Calculated properties

| Crystal | Space group | System | Method | Result |
|---|---|---|---|---|
| TiNb5In2 | I4/mmm | - | mBEEF | density of states within about 0.2 eV of the Fermi level 0.665 states/eV per atom |
| CdPtSn2O6 | Cmmm | at 3 GPa | optB88-vdW | density of states within about 0.2 eV of the Fermi level 0.076 states/eV per atom |
| WMoSiGe3 | Cm | -0.5% uniaxial strain along [100] | DFT-HSE06 | density of states within about 0.2 eV of the Fermi level 0.069 states/eV per atom; energy relative to the unstrained cell 0.496 meV/atom; uniaxial stress, positive in tension -2.181 GPa |
| HfNb3 | P4/mmm | - | DFT-HSE06 | density of states within about 0.2 eV of the Fermi level 1.362 states/eV per atom; mean Fermi velocity 4.942 10⁵ m/s; shear modulus (Hill average) 28.74 GPa; Young's modulus (Hill average) 81.24 GPa; elastic constant C11 201.8 GPa; elastic constant C12 134.4 GPa |
| SrAuZnGa | R3m | - | BEEF-vdW | density of states within about 0.2 eV of the Fermi level 0.548 states/eV per atom; mean Fermi velocity 5.555 10⁵ m/s |
| HfPd | Cmcm | - | r2SCAN+SOC | density of states within about 0.2 eV of the Fermi level 0.582 states/eV per atom; mean Fermi velocity 3.483 10⁵ m/s |
| Ga3AlNAs3 | Amm2 | - | BEEF-vdW | density of states within about 0.2 eV of the Fermi level 0.122 states/eV per atom |
| BaSr2Mg | P4mm | - | MS2 | density of states within about 0.2 eV of the Fermi level 1.141 states/eV per atom; mean Fermi velocity 2.569 10⁵ m/s |
| V2Cu3Ir3 | P-6m2 | cell parameters taken from V2Ru3Ir3 | r2SCAN+SOC | density of states within about 0.2 eV of the Fermi level 0.642 states/eV per atom |
| aluminum (Al) | P6/mmm | - | DFT-PBEsol | density of states within about 0.2 eV of the Fermi level 0.442 states/eV per atom; mean Fermi velocity 13.50 10⁵ m/s |
| GaB2NSb2 | P3m1 | - | BLYP | density of states within about 0.2 eV of the Fermi level 0.110 states/eV per atom |
| Lu2SiS | R-3m | - | r2SCAN+SOC | density of states within about 0.2 eV of the Fermi level 0.225 states/eV per atom; mean Fermi velocity 5.204 10⁵ m/s |
| W8Hg | I4/mmm | +3.6% uniaxial strain along [001] | SG4 | density of states within about 0.2 eV of the Fermi level 0.767 states/eV per atom; energy relative to the unstrained cell 19.03 meV/atom; uniaxial stress, positive in tension 10.21 GPa |
| IrSn2 | Fm-3m | - | DFT-HSE06 | density of states within about 0.2 eV of the Fermi level 0.362 states/eV per atom; mean Fermi velocity 8.620 10⁵ m/s |
| D022 TaNi3 | I4/mmm | +2.4% biaxial strain in the (100) plane | DFT-PBEsol | density of states within about 0.2 eV of the Fermi level 0.384 states/eV per atom; mean Fermi velocity 4.280 10⁵ m/s; energy relative to the unstrained cell 11.40 meV/atom; mean in-plane stress, positive in tension 6.156 GPa |
| BaMnP | P4/nmm | - | DFT-r2SCAN | density of states within about 0.2 eV of the Fermi level 0.563 states/eV per atom; spin polarisation near the Fermi level -52.67 %; largest spin moment on one atom 2.232 μB |